Simulation summary

Task: estimate the r²SCAN result for Co1 Ge2 Pd1 Y1 (I-4m2).
Answer: E_f -0.69 eV per atom

Task: estimate the r²SCAN result for LaCu2SiP (I4mm).
Answer: number of 3p electrons per silicon atom in filled states 3.1, barycentre of the filled part of the Si 3p band referenced to the Fermi energy -3.78 eV, number of 3p electrons per phosphorus atom in filled states 3.8 and barycentre of the filled part of the P 3p band referenced to the Fermi energy -4.49 eV

Task: estimate the r²SCAN result for Ge2 In4 Sr3 (C2/m).
Answer: unscreened Drude ħω_p 1.80 eV, lowest unscreened intraband plasma energy over electric-field directions 1.15 eV, energy of the lowest plasmon mode 11.54 eV, solar absorptivity of the opaque material 47 %, T_vis of a 10 nm film 15 % and bandwidth of hyperbolic dispersion 0.00 eV

Q: What does r2SCAN+rVV10 give for CsCl4 (P21/c)?
A: The first-neighbor distance r(Cl–Cl) is 2.10 Å and the shortest Cs–Cl distance is 3.41 Å.

Q: What does r2SCAN+rVV10 give for Ag4 Ba2 Ge1 Sb3 (P-4m2)?
A: The E_f is -0.52 eV per atom.

Task: estimate the r2SCAN+rVV10 result for RbGdCl4 (P-1).
Answer: electron density-of-states effective mass 43 m0, CB effective density of states at 300 K 7e+21 cm^-3, E(next same-spin CB) − E(lowest CB) 0.01 eV, hole effective mass 4.0 m0, effective hole mass for density of states calculations 5.5 m0 and NV (300 K) 3.2e+20 cm^-3

Task: estimate the r2SCAN+rVV10 result for the 119Sn Mössbauer spectrum of BiSn4Te5 (I4/m).
Answer: chemical isomer shift of tin relative to SnO2 or CaSnO3 3.44 mm/s, tin quadrupole splitting Δ 0.16 mm/s, Vzz(Sn) -1.72 ×10²¹ V/m² and EFG asymmetry parameter η at the Sn site 0.91

Task: estimate the r2SCAN+U result for SnTaV2O8 (Cmmm).
Answer: mean atoms-in-molecules (AIM) charge on Sn 2.60 e, mean atoms-in-molecules (AIM) charge on Ta 3.07 e, mean atoms-in-molecules (AIM) charge on V 2.14 e and mean atoms-in-molecules (AIM) charge on O -1.24 e

Task: estimate the r2SCAN+rVV10 shifted to the HSE06 gap result for C8H12Cl6N6O2Sn (P-1).
Answer: E_onset (direct absorption, α = 1/μm) 4.06 eV, theoretical optical absorption onset relative to Eg 0.11 eV, E_onset (direct absorption, α = 10/μm) 4.41 eV, optical absorption coefficient for vertical transitions at a wavelength of 589 nm 0.00 per μm and limiting efficiency of a 0.5-micrometre-thick solar cell based on the direct absorption spectrum 0.0 %

Q: What does HSE give for ZnGe2Cl6 (C2/c)?
A: The theoretical bandgap is 3.96 eV.

Task: estimate the r²SCAN result for Cu1 La1 Y2 (P4mm).
Answer: net spin moment 0.40 μB per atom

Task: estimate the r²SCAN result for YRh4Ge6 (I-42m).
Answer: absorptive part of the interband relative permittivity at 0.5 eV 35, absorptive part of the interband relative permittivity at 0.75 eV 17, absorptive part of the interband relative permittivity at 1 eV 16, absorptive part of the interband relative permittivity at 1.25 eV 13, absorptive part of the interband relative permittivity at 1.5 eV 10 and absorptive part of the interband relative permittivity at 2 eV 20